First-principles data

GW (G0W0 from PBEsol) gives CdSO4 (I-4, tetragonal) a computed smallest direct gap of 6.934 eV.

SG4 gives InCu3 (Pm-3m, cubic) a volume of 14 Å³ per atom.

r²SCAN+rVV10 predicts that Al2Zn2Sr (I4/mmm, tetragonal) has a density of states within about 0.2 eV of the Fermi level of 0.340 states/eV per atom.

PBEsol+U gives ZnTe (+1.5% shear deformation between [001] and [110]) a computed band gap of 1.2 eV. In the lab, unstrained ZnTe (cubic, F-43m) shows a band gap of 2.26 eV (300 K).

PET-OMAD-S (machine-learned potential) gives ZnCd3S2Te2 (R3m, rhombohedral) (remark: without LO-TO splitting) a highest zone-center phonon frequency of 302 cm⁻¹.

optB86b-vdW predicts that ScPdCuGe2 (I-4m2) (-3.6% biaxial strain in the (001) plane) has a volume of 16 Å³ per atom.

DFT-PBEsol predicts that ZnCsSb (P6_3/mmc, hexagonal) has a hole mass (harmonic mean over directions) of 0.083 m_e, a shear modulus (Hill average) of 18.34 GPa, a Young's modulus (Hill average) of 45.04 GPa, an elastic constant C11 of 72.27 GPa and an elastic constant C12 of 23.38 GPa.

PET-OMat-S (machine-learned potential) gives TiMnSn2O8 (Immm) a shear modulus (Hill average) of 86.56 GPa, a Young's modulus (Hill average) of 223.3 GPa, a Poisson's ratio (Hill average) of 0.290, a longitudinal speed of sound in a polycrystal of 7.189 km/s, a transverse speed of sound in a polycrystal of 3.910 km/s and an elastic Debye temperature of 576.3 K.

DFT-r2SCAN predicts that InScY2N4 (P4/mmm, tetragonal) (-1.5% equibiaxial strain in (001)) has an energy relative to the unstrained cell of 7.401 meV/atom and a mean in-plane stress, positive in tension of -6.100 GPa.

DFT-HSE06 gives PbTe (P6_3/mmc, hexagonal) (-1.6% uniaxial deformation along [11-20]) a computed smallest direct gap of 0.510 eV, an energy relative to the unstrained cell of 1.113 meV/atom and a uniaxial stress, positive in tension of -0.628 GPa. Measurements on unstrained PbTe (rocksalt, Fm-3m) find a smallest direct gap of 0.32 eV (300 K, direct).

DFT-PBEsol predicts that CuBaGe3 (I4mm, tetragonal) has a density of states within about 0.4 eV of the Fermi level of 0.247 states/eV per atom and a highest zone-centre vibration of the computed cell of 206.2 cm⁻¹.

DFT-PBEsol predicts that Rh4ZrMg3 (P4/mmm, tetragonal) has a volume of 15 Å³ per atom.

DFT-r2SCAN predicts that ordered Hf0.5Ti0.5Al (P4/mmm, tetragonal) (+3% shear deformation between [001] and [110]) (remark: without LO-TO splitting) has a highest zone-center phonon frequency of 323 cm⁻¹.

DFT-PBEsol gives PbThLi2Se4 (P2/m, monoclinic) a lowest optical phonon at the zone centre (negative if imaginary) of 29.48 cm⁻¹, a mean electronic relative permittivity of 8.427 and a long-wavelength refractive index (mean over directions) of 2.903.

HISS gives PtRu (P4/mmm, tetragonal) a volume of 14 Å³ per atom.

B1WC gives ordered MgS0.25Te0.75 (Amm2, orthorhombic) a computed band gap of 2.5 eV.

DFT-HSE06 predicts that PbGeP2 (I-42d, tetragonal) has a volume of 24 Å³ per atom.

DFT-PBEsol predicts that Pt2AgGa (P4/mmm) has a density of states within about 0.4 eV of the Fermi level of 0.250 states/eV per atom.

r²SCAN+rVV10 predicts that Pt3NiTi (Cm, monoclinic) has a density of states within about 0.4 eV of the Fermi level of 1.133 states/eV per atom and an energy of mixing from TiNi4 and TiPt4 in the I4/m structure of -43.37 meV/atom.

DFT-PBEsol predicts that Zn2Pd4YCa (P-6m2, hexagonal) has a resistivity at 300 K of 12 μΩ cm.

DFT-PBEsol gives Ti3Ru4Al (R-3m) a volume of 14 Å³ per atom.

DFT-HSE06 gives CuRuMo2 (Fm-3m, cubic) a computed band gap of 0.0 eV.

GFN1-xTB (tight binding) gives Ga2In2SbN5 (R3m, rhombohedral) (remark: without LO-TO splitting) a highest zone-center phonon frequency of 529 cm⁻¹.

DFT-PBEsol predicts that ZnMg2O3 (I4/mmm, tetragonal) (+1.2% uniaxial deformation along [110]) has a lowest optical phonon at the zone centre (negative if imaginary) of 151.5 cm⁻¹, a mean lattice thermal conductivity at 300 K of 17.42 W/(m K), a lattice thermal conductivity across the c axis at 300 K of 19.79 W/(m K) and a mean lattice thermal conductivity at 300 K with a single isotope of each element of 17.92 W/(m K).